When Mg3Nd (Fm-3m) is calculated with HSE12 (remark: doubtful: the run may have ended in a false, metastable or unconverged electronic or spin state), the net magnetic moment μ is 1.0 μB/atom.

We ran DFT (PBEsol) on TiCo₂Pt (No. 65) and found that its net magnetic moment μ is 0.4 μB/atom.

When L21 MnIr₂Ga is calculated with HSE12, the net magnetic moment μ is 1.1 μB/atom.

When FrOsF6 (R-3m) is calculated with r2SCAN+D3(BJ)-ATM, the net magnetic moment μ is 0.4 μB/atom.

We ran DFT (PBEsol) on VRuPdAu (No. 47) and found that its net magnetic moment μ is 0.1 μB/atom.

We ran hybrid DFT (HSE06) on CrPt2Pd (P4/mmm) and found that its net magnetic moment μ is 0.7 μB/atom.

When V₂Fe (No. 69) is calculated with PBEsol+SOC, the net magnetic moment μ is 0.3 μB/atom.

We ran PBEsol+U on Ni2GeO4 (Fd-3m) and found that its net magnetic moment μ is 0.6 μB/atom.

We ran hybrid DFT (HSE06) on CaMnF6 (R-3) (+1.5% biaxial strain in the (0001) plane) and found that its net magnetic moment μ is 0.4 μB/atom.

When VO₂(R) (uniaxial strain ε = +2% along [110]) is calculated with DFT-LDA, the net magnetic moment μ is 0.3 μB/atom.

We ran optB86b-vdW+SOC on LuCo₄Au (No. 216) and found that its net magnetic moment μ is 0.9 μB/atom.

When TiReSSe3 (P3m1) is calculated with DFT (PBEsol), the net magnetic moment μ is 0.1 μB/atom.